Simulation summary

A Mg atom occupying an Y lattice site (MgY) in rhombohedral YOF (μi = μi(pure element) for every species) was studied in HSE06 hybrid DFT (remark: a hybrid suits this metal reservoir poorly; not checked against measurements), where its formation energy with Fermi level in mid gap equals 4.05 eV, its most stable charge with Fermi level in mid gap equals -1 e, its formation energy with Fermi level at valence band top (charge +2) equals 3.04 eV, its formation energy with Fermi level at valence band top (charge +1) equals 3.94 eV and its formation energy with Fermi level at valence band top (charge -1) equals 7.37 eV.

Within r²SCAN+rVV10, the removal of one surface atom as H2O(g) on OH-terminated a-Al2O3 with 7.2 HF/nm² adsorbed (rearranged structure) (1.11 nm² surface cell) (remark: not checked against measurements; a rebuilt layer, which a real surface needn't reach; an upper bound; one patch of a glass that a learned potential made) is found to have a removal energy (at the easiest site found, with any ligands taken from the surface) of 0.78 eV.

Within transition-state theory on optB88-vdW//r²SCAN+rVV10, HfCl4 adsorbed on a full inhibitor layer of butylphosphonic acid (bound by BuPO3H2 → PC4H10O3* + ½ H2; 5.6 per nm²) on TiN (100), bare (1.78 nm² supercell, gas pressure 10 Pa) (remark: not checked against measurements; its electronic state is in doubt; with estimated vibrations) is found to have a log10 of the equilibrium fractional coverage by the intact molecule, ignoring reactions (250 °C) of -9.3.

an isolated pair of neutral Sr and Ir atoms (lowest electronic state found, classical scattering by the repulsive part of the potential, by centre-of-mass energy) was studied in scalar-relativistic ωB97M-V (remark: not checked against measurements), where its momentum-transfer cross section (at 100 eV) equals 4.90 Å², its momentum-transfer cross section (at 300 eV) equals 3.27 Å², its momentum-transfer cross section (at 1000 eV) equals 1.91 Å² and its momentum-transfer cross section (at 3000 eV) equals 1.05 Å².

Within r²SCAN+rVV10, the band of the scissor of CH2 bonded to C and N (mixed with the antisymmetric deformation of CH3 bonded to C; antisymmetric deformation of CH3 bonded to N; 3 modes per cell) at the reacting site after the step N-H* + Hf(NEtMe)4 → N-Hf(NEtMe)3* + HNEtMe on (NH2 + H)/AlN(10-10) at full coverage (one NH2 atop each surface Al, one H atop each surface N) (cell area 0.9 nm²) (remark: noisy force constants; the product may have lower forms) is found to have a harmonic wavenumber of the band's lowest mode of 1464 cm-1 and a harmonic wavenumber of the band's highest mode of 1490 cm-1.

atomic O adsorbed on Ru(0001) precovered with 1.9 chd per nm² (1.59 nm² cell, chd: 1,3-cyclohexadiene) was studied in rev-vdW-DF2 (remark: this method missed its lab check on clean surfaces; the clean surface's cell may differ in width), where its change in adsorption energy from the clean surface (positive if weaker) equals -0.11 eV.

Within PBE0-D3(BJ)//ωB97X-D3(BJ), the H-loss channel forming ScCl2⁻ in DEA to gaseous ScHCl2 (remark: not checked against measurements) is found to have a thermochemical threshold energy at 0 K of 1.44 eV.

the acid dissociation [Ru(C2H3O2)(H2O)5]²⁺ ⇌ [Ru(C2H3O2)(OH)(H2O)4]⁺ + H⁺ in water (ligand, in any protonation state: acetate) was studied in ωB97M-V/C-PCM//B3LYP-D4 with no outer waters and a literature proton hydration energy (remark: the same calculation in ωB97M-V/SMD missed its lab check; a structure keeps a stray imaginary mode), where its pKa at 25 °C equals -8.9.